When the etch step *Zr + *OH + HCl(g) → *Zr-Cl + H2O(g) (HCl turning OH into H2O) on hydroxylated monoclinic ZrO2(001), with 7.5 bridging OH per nm² (simulation cell of 1.07 nm²) is calculated with r2SCAN+rVV10 (remark: not checked against measurements; no saddle was found; the barrier from the intact adsorbed state is unknown), the energy barrier measured from the path's initial state is 0.00 eV.
When the gas-phase reaction Ir(C5Me5)(CO)2 + NH3 → Ir(NH2)(CO)2 + C5Me5H is calculated with r2SCAN-D4//PBE0-D3(BJ) (remark: not checked against measurements), the enthalpy change of the reaction at 298 K is 149.4 kJ mol⁻¹.
When the gas-phase oxygen transfer Ru(chd)(CO)2 + N2O → RuO(chd)(CO)2 + N2 (chd: 1,3-cyclohexadiene) is calculated with transition-state theory with Eckart tunneling on PW6B95-D3(BJ)//ωB97X-D3(BJ) (remark: the same calculation in ωB97M-V missed its lab check on rates; a lower saddle may exist), the log₁₀ of the second-order rate constant (cm³ molecule⁻¹ s⁻¹) in the infinite-pressure limit at 100 °C is -31.0, the log₁₀ of the second-order rate constant (cm³ molecule⁻¹ s⁻¹) in the infinite-pressure limit at 200 °C is -27.3, the log₁₀ of the second-order rate constant (cm³ molecule⁻¹ s⁻¹) in the infinite-pressure limit at 300 °C is -24.8 and the log₁₀ of the second-order rate constant (cm³ molecule⁻¹ s⁻¹) in the infinite-pressure limit at 400 °C is -23.1.
We ran PBEsol on the polar Pca2₁ phase of Hf0.5Zr0.5O2 with 6.25 cat.% Be and compensating vacancies on 3.12% of O sites (stress-free, Hf15Zr15Be2O62 SQS supercell, one configuration) (remark: not checked against measurements) and found that its polycrystalline bulk modulus in the Hill approximation is 198 GPa and its GH is 88 GPa.
When an O atom (bonded to 1 In, 1 Ga and 2 Zn at 1.89 to 2.24 Å) in a-InGaZnO (In:Ga:Zn = 4:1:1) (defect-free, melt-quenched sample 4) is calculated with HSE06 on r2SCAN geometries (remark: such values missed their lab check; a learned potential made the glass; the sign means little, as η is near 1), the C_Q(¹⁷O) is -2.08 MHz.
When an N atom (in N2; bonded to N, and to Co of the surface) of reacted N2O (split into N2 (on Co) and O (on Co)) on Co(0001) (clean surface) (areal coverage of 1.19 per square nanometer) is calculated with r2SCAN ΔSCF on r2SCAN+rVV10 geometries (remark: not checked against measurements; other products may be lower), the N 1s binding energy shift relative to N bonded to N in gas-phase N2O, after adding the work function of the adsorbate-free surface is -3.39 eV, the ΔBE_initial(N 1s) vs N bonded to N in gas-phase N2O (adsorbate-free surface WF added) is 1.05 eV and the final-state contribution to the N 1s core-level shift relative to N bonded to N in gas-phase N2O after adding the work function of the adsorbate-free surface is -4.44 eV.
We ran ωB97X-D3(BJ) on gaseous SnI2 (name: tin diiodide) and found that its ω_harm (mode 1 of 3, numbered by increasing wavenumber) is 64 cm⁻¹, its ω_harm (mode 2 of 3, numbered by increasing wavenumber) is 215 cm⁻¹ and its ω_harm (mode 3 of 3, numbered by increasing wavenumber) is 218 cm⁻¹.
We ran RPBE on fcc Cu Σ11 (113)[1-10] symmetric tilt grain boundary containing S solute (A = 0.85 nm² per solute) (remark: the same calculation in r2SCAN missed its lab check) and found that its minimum segregation energy over all sites, relative to a substitutional site in bulk Cu (negative if bound) is -0.30 eV.
When FC6H4NH2 adsorbed on amorphous SiO2 with 4.1 OH per nm² (1.45 nm² cell, gas at 10 Pa) is calculated with transition-state theory on r2SCAN+rVV10 (remark: not checked against measurements; one patch of a glass that a learned potential made; the slab has a lower form), the log10 of the equilibrium fractional coverage by the intact molecule at 250 °C, ignoring reactions is -3.9.
We ran r2SCAN+rVV10 on Sr-doped m-HfO2 (P21/c, 6.25% cation substitution, charge-compensating vacancies at 3.12% of O sites, dopants sequentially filling neighboring cation planes normal to the polar-phase b axis) (Hf30Sr2O62 supercell, zero stress) and found that its average QTAIM atomic charge of Sr is 1.60 e, its average QTAIM atomic charge of Hf is 2.71 e and its average QTAIM atomic charge of O is -1.36 e.
When surface-bound HCN on (10-11)-oriented hexagonal MoSi2 with silicon termination is calculated with optB88-vdW//rev-vdW-DF2 (remark: the same calculation in rev-vdW-DF2 missed its lab check), the adsorption energy E_ads (negative = bound) is -2.04 eV and the ΔEf (vs. CH4(g), NH3(g), H2(g)) is 1.06 eV.
We ran TASK on r2SCAN+rVV10 geometries on a polar Pca2_1 Hf0.5Zr0.5O2(001) slab between the Ti faces of two TiN(111) electrodes shorted together (8 cation planes thick, ordered alloy, at -2% biaxial strain, rock-salt TiN strained to fit the film, abrupt single-domain model, polarization counted from cubic fluorite) (remark: not checked against measurements) and found that its internal electric field along the film normal (positive along the polarization) is -3.1 MV/cm.
We ran DD-PBE0 on N on O's site in amorphous In-Ga-Zn oxide (In:Ga:Zn = 5:1:3) (at an O site originally bonded to In at 2.07 Å, Zn at 2.15 Å, In at 2.23 Å, In at 2.34 Å) (remark: a learned potential made the glass; not checked against measurements, and a related check on crystals missed; a single hole may be bound too weakly; one site in one model; may include the glass's own relaxation) and found that its (+1/0) charge transition level below the CBM is 1.04 eV, its (0/−1) charge transition level below the CBM is 0.43 eV, its (+1/0) charge transition level above the VBM is 1.93 eV and its (0/−1) charge transition level above the VBM is 2.53 eV.
When an H atom (neighbours Zn at 1.66 Å (which has 3 O), Zn at 1.68 Å (4 O); nearest O at 2.66 and 2.73 Å) at an O vacancy holding two H (charge 0; as two H on metals; the missing O was bonded to 2 Ga and 1 Zn; nearest metals Ga at 1.8 Å, Zn at 2.0 Å, Zn at 2.5 Å, Zn at 2.6 Å and Zn at 3.5 Å) in amorphous GaZnO_x (Ga/Zn = 1/2) is calculated with LAK on r2SCAN geometries (remark: such values missed their lab check, which had only other elements; a learned potential made the glass; includes a lasting rearrangement of the glass), the ²H quadrupolar coupling constant (C_Q) is 0.056 MHz and the asymmetry parameter η of the electric field gradient tensor is 0.65.
When an O atom (bonded to 3 Ga; 2.50 Å from the defect) at an O vacancy (charge +2; the missing O was bonded to 1 In and 2 Ga; nearest metals Ga at 2.2 Å, In at 2.3 Å, Ga at 2.4 Å, Ga at 3.4 Å and Zn at 3.5 Å) in a-InGaZnO (In:Ga:Zn = 2:3:1) is calculated with r2SCAN (remark: not checked against measurements; a learned potential made the glass; without the cell's charged background, about 0.2 eV higher per unit of positive charge; with the core hole its sign may differ), the initial-state O 1s core-level binding energy shift relative to the O average in the defect-free film is 0.04 eV and the initial-state ΔBE(O 1s) vs. the same atom without the defect is 0.76 eV.
We ran ωB97X-D3(BJ) on gaseous Mo(CO)(CNMe) (name: carbonyl(methyl isocyanide)molybdenum) (remark: a ground state's spin is unsure) and found that its Hirshfeld charge on Mo is 0.35 e, its Hirshfeld (stockholder) charge of bound CO is -0.31 e, its Hirshfeld charge on the methyl isocyanide ligand is -0.05 e, its spin population (Hirshfeld) of the molybdenum atom is 1.91, its spin population (Hirshfeld) of coordinated CO is -0.03 and its Hirshfeld spin population on the methyl isocyanide ligand is 0.12.
When an In atom (bonded to 6 O at 2.15 to 2.24 Å) in InGaZnO4 in the amorphous phase (defect-free, melt-quenched sample 1) is calculated with LAK on r2SCAN geometries (remark: such values missed their lab check, which had only other elements; a learned potential made the glass), the nuclear quadrupole interaction constant C_Q(¹¹⁵In) is -130 MHz.
We ran ωB97M-V without VV10//ωB97X-D3(BJ) on gaseous MgI(NH2) (name: amidoiodomagnesium) and found that its permanent electric dipole moment is 1.87 D.
We ran ωB97M-V//PBE0-D3(BJ) on the gas-phase reaction AlCl2(OH) → AlCl(OH) + Cl (remark: not checked against measurements) and found that its bond dissociation enthalpy (BDE) at 298 K is 495.7 kJ mol⁻¹, its ΔrG (298 K, 1 bar) is 456 kJ mol⁻¹, its ΔrG (500 K, 1 bar) is 429 kJ mol⁻¹ and its ΔrG (700 K, 1 bar) is 402 kJ mol⁻¹.
We ran r2SCAN on r2SCAN+rVV10 geometries on a C atom (bonded to F, and to O and Ir of the surface) of intact adsorbed CF on (2×2) phase of fcc-site O on Ir(111) at 1/4 ML coverage (areal coverage of 0.98 per square nanometer) (remark: at best metastable, as a reacted form is lower; a bond of the surface opens) and found that its initial-state Bader charge of C (no core hole) is 1.42 e, its q_Bader(C) with the core hole (hole charge included) is 0.51 e and its gain in QTAIM electron population of the adsorbate due to the core hole (exaggerates the charge transfer) is 1.59.
When the gas-phase dissociative ionization e⁻ + MoCpMe(CO)3 → MoMe(CO)3⁺ + Cp + 2 e⁻ is calculated with PBE0-D3(BJ)//ωB97X-D3(BJ) (remark: not checked against measurements), the 0 K thermochemical threshold energy is 11.39 eV.
We ran HSE06 on Pca2₁ HfO2 with Y on 12.5% and Ta on 12.5% of the cation sites (stress-free, Hf24Y4Ta4O64 SQS supercell, one configuration) (remark: not checked against measurements) and found that its polycrystalline bulk modulus in the Hill approximation is 198 GPa and its GH is 108 GPa.
We ran HSE06//r2SCAN+rVV10 on the removal of one surface atom as SiF2(g) on originally adsorbate-free Si(100) with buckled dimer rows in p(2×2) order, with 1.7 F nm⁻² added by adsorption (surface area of 1.18 nm² per cell) (remark: not checked against measurements; an upper bound) and found that its energy cost of removal at the easiest site found, with any ligands abstracted from the surface is 4.72 eV.
When an O atom (of a hydroxyl; neighbours In at 2.18 Å (which has 5 O), In at 2.25 Å (5 O), In at 2.29 Å (6 O); H at 1.007 Å; 1.01 Å from the defect) at interstitial H (charge +1; as a hydroxyl; nearest metals In at 2.5 Å, In at 2.7 Å, In at 2.7 Å, Ga at 2.8 Å and Ga at 2.9 Å) in amorphous InGaO_x (In/Ga = 3/1) (convolved with a 1 eV broadening function, energies calibrated on the observed peak of ZnO) is calculated with LAK with a full core hole on r2SCAN geometries (remark: not checked against measurements; a learned potential made the glass; includes a lasting rearrangement of the glass), the X-ray absorption cross-section σ at O K-edge peak 1 of 2 is 1.23 Mb and the O K-edge XAS peak cross-section (peak 2 of 2) is 0.88 Mb.
When HCHO on the Si/Ti-terminated C54 TiSi2(131) surface (a < b < c setting) is calculated with rev-vdW-DF2, the change in zero-point energy upon adsorption is 0.1 eV, the sum of net atomic Bader charges over the adsorbate is -1.08 e, the Δφ on adsorption at 1.11 nm² per adsorbate is 0.09 eV and the largest harmonic frequency of the adsorbed species is 2950 cm⁻¹.
When an isolated pair of neutral Cu and Sn atoms (lowest electronic state found, relative to the separate atoms) is calculated with scalar-relativistic r2SCAN (remark: not checked against measurements), the interaction energy at a separation of 0.7 Å is 667.0 eV, the interaction energy at a separation of 0.8 Å is 408.9 eV, the interaction energy at a separation of 0.9 Å is 257.2 eV, the interaction energy at a separation of 1 Å is 161.6 eV, the interaction energy at a separation of 1.1 Å is 99.80 eV and the interaction energy at a separation of 1.2 Å is 61.68 eV.
We ran optB88-vdW//rev-vdW-DF2 on the reaction Ti(N(CH3)2)2(NH)Cl* → Ti(N(CH3)2)2NCl* + H* on N/Ti-terminated TiN(100) (remark: the same calculation in rev-vdW-DF2 missed its lab check) and found that its reaction barrier measured from the adsorbed reactant is 1.65 eV.
We ran HSE06 on a Ni_Ti center in anatase (TiO2) (lowest formation energy configuration for each q) (remark: an unsure charge correction; the supercell may bias an open shell's anisotropy; not checked against measurements) and found that its CTL (-1/-2) referenced to the valence band edge, cell volume changed hydrostatically by +1.5% is 1.511 eV, its CTL (-1/-2) referenced to the valence band edge, +2% in-plane biaxial strain on (001) is 1.464 eV and its thermodynamic transition level ε(-1/-2) relative to the valence band maximum, uniaxial stress along [100] giving +1% strain is 1.591 eV.
When the gas-phase ion-pair formation e⁻ + SiH(NEt2)2 → Si(NEt2)2⁺ + H⁻ + e⁻ is calculated with r2SCAN-D4//ωB97X-D3(BJ) (remark: not checked against measurements), the 0 K thermochemical threshold energy is 8.24 eV.
When La-doped rocksalt Al0.75Sc0.25N with 8.33% of the cation sites substituted (stress-free, Al32Sc12La4N48 SQS supercell, one configuration) is calculated with LDA (remark: not checked against measurements), the lattice constant a is 4.285 Å.
We ran r2SCAN-D4/SMD//B3LYP-D4 on the aqueous cleavage of the Sn-O bond of Sn(OH)3-OSn(OH)3 (a cluster model of SnO2) by acid hydrolysis with H3O⁺ (6 further explicit waters, etchant at 1 mol/L, hydrolysis) (remark: this method missed its lab check; includes the metal's uptake of water; the metal may hold too few waters; forms with a further bridge, which can be much lower, were left out) and found that its ΔG(separated reactants → reactant complex) at 25 °C is -106.0 kJ mol⁻¹, its free energy change from the separate reactants to the Sn-O bond-breaking transition state at 25 °C is -62.0 kJ mol⁻¹ and its ΔG of the product complex vs. separated reactants (25 °C) is -62.3 kJ mol⁻¹.
We ran scalar-relativistic MP2 on an isolated neutral He–As atom pair (lowest-lying state found, central collision (b = 0), energy in the centre-of-mass frame) (remark: not checked against measurements) and found that its turning-point distance for a collision energy of 1000 eV is 0.2316 Å and its turning-point distance for a collision energy of 3000 eV is 0.1319 Å.